DFT results

r²SCAN predicts that rhombohedral BaI$_{6}$K$_{2}$Sr [R3] has a unit cell dimension a of 8.751 Å, a length of lattice vector c of 22.90 Å, a ρ$_{calc}$ of 3.492 g/cm^3, a mean distance to the closest neighbouring atom of 3.354 Å, a d$_{min}$(Ba–first shell) of 3.425 Å and a distance from Ba to its farthest first-shell neighbor of 3.482 Å.
r²SCAN predicts that monoclinic AlGa$_{2}$InS$_{6}$ [Cm] has a lowest zone-center optical phonon frequency (negative if imaginary) of 26.24 cm⁻¹.
r²SCAN predicts that tetragonal Co$_{2}$Ge$_{2}$Hf [I4/mmm] has a theoretical energy gap of 0.00 eV.
GGA-PBEsol predicts that orthorhombic CuSn$_{5}$ [Cmmm] (remark: without LO-TO splitting) has a highest Γ-point phonon frequency of 169 cm⁻¹.